First-principles data

With r²SCAN, we obtain for a Ga atom (bonded to 4 O; 3.18 Å from the defect) at interstitial H (charge -1; as a hydroxyl; nearest metals Ga at 2.4 Å, Ga at 2.5 Å, Ga at 2.7 Å, Ga at 2.9 Å and Ga at 3.2 Å) in Ga<sub>2</sub>O<sub>3</sub> in the amorphous phase (remark: such values missed their lab check; a learned potential made the glass; metals trap two of the electrons; includes a lasting rearrangement of the glass; the sign means little, as η is near 1) a ⁷¹Ga NMR quadrupolar coupling parameter C_Q of -8.4 MHz and a quadrupolar asymmetry parameter η<sub>Q</sub> of 0.98.

Calculations on near-interface O interstitial in the m-HfO<sub>2</sub>(001)/a-SiO<sub>2</sub> stack (6.3 Å into the monoclinic HfO2 from interface 1, bonded to 3 Hf + 1 O at charge +2, bonded to 3 Hf at charge -2) with HISS (remark: one site in one model; a metastable level in HSE06; the same calculation in HSE06 missed its lab check) yield a (0/-1) charge transition level above the VBM of monoclinic HfO<sub>2</sub> of 3.21 eV.

With LDA, we obtain for a bilayer of WSiGeN4 (N-Si-N-W-N-Ge-N from the bottom) on WSiGeN4 (N-Ge-N-W-N-Si-N from the bottom) sliding from AbBcBbA BcCaCcB to AbBcBbA CaAbAaC stacking (stacking sequence read from the bottom up, capital letters denote anions) (remark: not checked against measurements; the LDA lacks long-range dispersion) an interlayer adhesion energy of 10.27 meV/Å^2.

With PBEsol ΔSCF on r2SCAN+rVV10 geometries, we obtain for an N atom (bonded to 2 C and Si) of intact adsorbed SiMe2(NMe2)2 on bare Si0.5Ge0.5(100), with buckled dimers (p(2×2)) (coverage 0.82 per nm²) (remark: its lab check passed, but had no case like this; one random arrangement of the alloy; at best metastable, as a reacted form is lower) a N 1s core ionization energy (relative to the vacuum level of the surface with no adsorbate, calibrated using one experimental peak) of 404.58 eV.